First-principles data

Q: What does r2SCAN+U give for KNiCl3 (space group P63cm)?
A: The average phonon frequency of the K atoms is 78 cm⁻¹, the average phonon frequency of the Ni atoms is 170 cm⁻¹ and the average phonon frequency of the Cl atoms is 166 cm⁻¹.

Task: estimate the r2SCAN+U result for NiTeO₄ (space group P2₁/c, #14).
Answer: average phonon frequency of the Ni atoms 222 cm⁻¹, average phonon frequency of the Te atoms 256 cm⁻¹ and average phonon frequency of the O atoms 473 cm⁻¹

Task: estimate the r2SCAN+rVV10 result for BaSrAs₄ (space group Pm, #6).
Answer: average phonon frequency of the Ba atoms 93 cm⁻¹, average phonon frequency of the Sr atoms 116 cm⁻¹ and average phonon frequency of the As atoms 139 cm⁻¹

Task: estimate the r2SCAN+rVV10 result for Sr4SeS3 (space group P4/mmm).
Answer: average phonon frequency of the Sr atoms 121 cm⁻¹, average phonon frequency of the Se atoms 134 cm⁻¹ and average phonon frequency of the S atoms 197 cm⁻¹

Task: estimate the r2SCAN+U result for ganomalite (Ca₅Pb₉MnSi₉O₃₃).
Answer: average phonon frequency of the Ca atoms 207 cm⁻¹, average phonon frequency of the Pb atoms 84 cm⁻¹, average phonon frequency of the Mn atoms 177 cm⁻¹, average phonon frequency of the Si atoms 580 cm⁻¹ and average phonon frequency of the O atoms 454 cm⁻¹

Q: What does r2SCAN meta-GGA give for KZn₄AsP₂ (space group R3̄m, #166)?
A: The average phonon frequency of the K atoms is 121 cm⁻¹, the average phonon frequency of the Zn atoms is 126 cm⁻¹, the average phonon frequency of the As atoms is 133 cm⁻¹ and the average phonon frequency of the P atoms is 272 cm⁻¹.

Task: estimate the r2SCAN meta-GGA result for KHSeO3 (space group P-1).
Answer: average phonon frequency of the K atoms 119 cm⁻¹, average phonon frequency of the H atoms 1618 cm⁻¹, average phonon frequency of the Se atoms 239 cm⁻¹ and average phonon frequency of the O atoms 399 cm⁻¹

Task: estimate the r2SCAN+rVV10 result for BiSeCl (space group Pnma, #62).
Answer: average phonon frequency of the Bi atoms 75 cm⁻¹, average phonon frequency of the Se atoms 144 cm⁻¹ and average phonon frequency of the Cl atoms 149 cm⁻¹

Q: What does r2SCAN meta-GGA give for Ba3Ru2O9 (space group R-3c)?
A: The average phonon frequency of the Ba atoms is 88 cm⁻¹, the average phonon frequency of the Ru atoms is 250 cm⁻¹ and the average phonon frequency of the O atoms is 369 cm⁻¹.

Q: What does r2SCAN+U give for Mg₂InWO₆ (space group P1, #1)?
A: The average phonon frequency of the Mg atoms is 325 cm⁻¹, the average phonon frequency of the In atoms is 174 cm⁻¹, the average phonon frequency of the W atoms is 184 cm⁻¹ and the average phonon frequency of the O atoms is 448 cm⁻¹.

Task: estimate the r2SCAN meta-GGA result for Cs₂IrTe₃O₁₂ (space group C2/m, #12).
Answer: average phonon frequency of the Cs atoms 66 cm⁻¹, average phonon frequency of the Ir atoms 192 cm⁻¹, average phonon frequency of the Te atoms 250 cm⁻¹ and average phonon frequency of the O atoms 437 cm⁻¹

Q: What does r2SCAN meta-GGA give for Ba₃Nb₁₆O₂₃ (space group Cmmm, #65)?
A: The DOS-weighted average phonon frequency ω_av is 324 cm⁻¹, the Debye temperature from the mean phonon frequency is 622 K, the maximum phonon gap width Δω_max is 15 cm⁻¹, the zero-point energy (ZPE) is 60.3 meV atom⁻¹ and the specific heat capacity at constant volume c_V (T = 298 K) is 0.370 J g⁻¹ K⁻¹.

Q: What does r2SCAN+rVV10 give for LaO(NO₃) (space group Pcca, #54)?
A: The average phonon frequency of the La atoms is 142 cm⁻¹, the average phonon frequency of the N atoms is 932 cm⁻¹ and the average phonon frequency of the O atoms is 449 cm⁻¹.

Task: estimate the r2SCAN meta-GGA result for Zr₂Cd (space group I4/mmm, #139).
Answer: average phonon frequency of the Zr atoms 139 cm⁻¹ and average phonon frequency of the Cd atoms 99 cm⁻¹

Task: estimate the r2SCAN meta-GGA result for BaO₃ (space group Aea2, #41).
Answer: average phonon frequency of the Ba atoms 99 cm⁻¹ and average phonon frequency of the O atoms 374 cm⁻¹

Q: What does r2SCAN+rVV10 give for Cs₃NbSe₄ (space group Pnma, #62)?
A: The average phonon frequency of the Cs atoms is 56 cm⁻¹, the average phonon frequency of the Nb atoms is 225 cm⁻¹ and the average phonon frequency of the Se atoms is 119 cm⁻¹.